DFT results

Formula, Symmetry, System, Theory, Largest local d moment surviving at long times in the paramagnet [μB], max. instantaneous d moment [μB], Quasiparticle mass enhancement 1/Z
RuPt, "Pmma, #51", -, PBEsol+DMFT, 0.266, 1.619, 1.197
Sr2Rh2GeSi, P4mm, -3% biaxial strain in the (001) plane, PBEsol+DMFT, 0.017, 1.143, 1.024